First-principles data

| Crystal | Symmetry | Method | Remark | Alloy formation enthalpy from the P-6m2 parent compounds TiPtGe and TiCoGe [meV atom⁻¹] |
|---|---|---|---|---|
| Ti3CoPt2Ge3 | R32 | HSEsol | doubtful: a missing or small moment may come from starting with too little spin, or none | 12.63 |